At the r2SCAN with half a core hole level, an O atom (neighbours Ga at 1.84 Å (which has 4 O), Ga at 1.95 Å (5 O), In at 2.13 Å (5 O)) in amorphous phase of InGaZnO₄ (270 K/ps quench) (defect-free, melt-quenched sample 3, broadened by 1 eV, energy scale aligned to the experimental peak of ZnO) (remark: not checked against measurements; a learned potential made the glass) shows a peak cross-section of the O K-edge absorption (1st of 4 peaks) of 0.97 Mb, a peak cross-section of the O K-edge absorption (2nd of 4 peaks) of 0.77 Mb, a peak cross-section of the O K-edge absorption (3rd of 4 peaks) of 0.92 Mb and a peak cross-section of the O K-edge absorption (4th of 4 peaks) of 0.49 Mb.
According to r2SCAN with a full core hole, an O atom (of a hydroxyl; neighbours Zn at 2.05 Å (which has 4 O), Zn at 2.09 Å (4 O), Zn at 2.13 Å (5 O); H at 0.968 Å; 0.97 Å from the defect) at interstitial H (charge +1; as a hydroxyl; nearest metals Zn at 2.3 Å, Zn at 2.4 Å, Zn at 2.5 Å, Zn at 2.6 Å and Zn at 2.7 Å) in In-Zn-O in the amorphous phase (In:Zn at. ratio 1:3) (broadening = 1 eV, energy calibrated to expt. ZnO peak) (remark: not checked against measurements; a learned potential made the glass) has a peak cross-section of the O K-edge absorption (1st of 3 peaks) of 1.19 Mb, a peak cross-section of the O K-edge absorption (2nd of 3 peaks) of 1.11 Mb and a peak cross-section of the O K-edge absorption (3rd of 3 peaks) of 0.48 Mb.